First-principles data

We ran DFT-HSE06 on the (110) surface of AuCu2 (I4/mmm) (8.6 Å film) and found that its work function Φ is 4.79 eV.

We ran DFT-r2SCAN on a (0001) thin film of Co2Si3 (approximately 9 Å thick, with Ge on the outermost Si sites) and found that its work function Φ is 4.84 eV.

We ran AM05 on a (11-20) thin film of calcium digermanide (~10 Å thick) and found that its work function Φ is 3.30 eV.

When the (10-10) facet of Sc3Rh2In3 (#189) (6.4 Å thick film) is calculated with r²SCAN+SOC, the work function Φ is 3.64 eV.

When the (10-10) facet of Mg2Ga (#189) (18.7 Å thick film) is calculated with DFT-r2SCAN, the work function Φ is 3.44 eV.

When the (110) facet of Pt5In2 (#66) (11.9 Å thick film) is calculated with v2-sregTM, the work function Φ is 4.82 eV.

We ran r²SCAN+SOC on the (10-10) facet of Mg3Y3IrZn2 (#189) (6.2 Å thick film) and found that its work function Φ is 3.02 eV.

We ran DFT-r2SCAN on the (001) facet of FeCo5Ga6 (#71) (18.1 Å thick film) and found that its work function Φ is 4.91 eV.

We ran N12 on the (100) facet of ScZr7 (#71) (7.8 Å thick film) and found that its work function Φ is 2.95 eV.

We ran DFT-r2SCAN on the (101) facet of V3Cr2Ru (#123) (11.0 Å thick film) and found that its work function Φ is 3.87 eV.

We ran DFT (LDA) on the (010) facet of WTi3O8 (#71) (9.8 Å thick film) (remark: doubtful) and found that its work function Φ is 5.13 eV.

We ran DFT-r2SCAN on the (010) facet of ScPtGa (#62) (8.7 Å thick film) and found that its work function Φ is 4.37 eV.

When a (0001) film of Co2AlGe2 (about 9 Å thick (on the ordered crystal's own axes), with Sn for the outermost Ge) is calculated with rVV10, the work function Φ is 4.29 eV.

When the (010) facet of Mn6Rh5Pd (#65) (19.1 Å thick film) is calculated with DFT-r2SCAN, the work function Φ is 4.43 eV.

When the (001) facet of MoNi3 (#59) (13.2 Å thick film) is calculated with AM05, the work function Φ is 4.14 eV.

We ran DFT-r2SCAN on the (110) facet of RuZn4 (#87) (17.7 Å thick film) and found that its work function Φ is 3.57 eV.

We ran DFT-PBEsol on the (101) surface of TaSn2 (I4/mcm) (6.5 Å film) (remark: doubtful: the cells may differ in a second way, such as a distortion that only some of them made, so their differences needn't come from the stated change) and found that its work function Φ is 4.32 eV.

When the (100) facet of W2IrRh (#139) (5.8 Å thick film) is calculated with r²SCAN+D3(BJ), the work function Φ is 4.67 eV.

When the (100) surface of Sc2Ge (P4/nmm) (10.1 Å film) is calculated with v2-sregTM, the work function Φ is 3.37 eV.

We ran DFT-PBEsol on the (110) surface of SrMg2Au (Cmcm) (4.1 Å film) and found that its work function Φ is 3.14 eV.

When a nanosheet of KOsOCl4 (#12) (2 layers thick) is calculated with HSE06+D3(BJ), the work function Φ is 7.25 eV.

When the (010) surface of TiAg2Cu3Al4 (Cm) (6.2 Å film) is calculated with DFT-HSE06, the work function Φ is 4.20 eV.

We ran DFT-r2SCAN on the (11-20) facet of SrGaSi (#187) (10.4 Å thick film) and found that its work function Φ is 3.67 eV.

When the (001) surface of Cs2AgCl (Cmcm) (19.5 Å film) is calculated with AM05, the work function Φ is 1.23 eV.

We ran DFT-PBEsol on a (110) thin film of Sr4Mg3Zn2 (slab thickness of about 8 Å, surface indexed in the ordered cell) and found that its work function Φ is 2.68 eV.

When the (100) facet of HfAsP (#129) (7.2 Å thick film) is calculated with DFT-PBEsol, the work function Φ is 4.39 eV.

We ran mBEEF on a (001) thin film of Co2Pt (approximately 11 Å thick, with Rh on the outermost Co sites) and found that its work function Φ is 5.27 eV.

When the (11-20) facet of BaCuSi (#187) (8.2 Å thick film) is calculated with AM05, the work function Φ is 2.33 eV.

When the (10-10) facet of Mg2Ag3In (#164) (4.1 Å thick film) is calculated with DFT-r2SCAN, the work function Φ is 3.60 eV.

We ran vdW-DF3-opt1 on a (001) thin film of Ta10Nb (parent-cubic {510} orientation, thickness of about 7 Å, with replacement of the outermost tantalum by titanium) and found that its work function Φ is 3.72 eV.

When the (001) facet of TaPt2 (#139) (12.6 Å thick film) is calculated with DFT-HSE06, the work function Φ is 5.55 eV.

We ran DFT-r2SCAN on the (100) facet of Pt2NiCu3 (#12) (11.7 Å thick film) and found that its work function Φ is 4.81 eV.